{"formula": "InAl6N7", "sg": "R3m", "case": "[0001] axis strained uniaxially by -0.5%", "xc": "r²SCAN", "remark": "without LO-TO splitting", "highest zone-center phonon frequency [cm-1]": 891}
{"formula": "LaScCu2O2Te2", "sg": "P4mm", "xc": "GGA-PBEsol", "remark": "without LO-TO splitting", "highest zone-center phonon frequency [cm-1]": 449}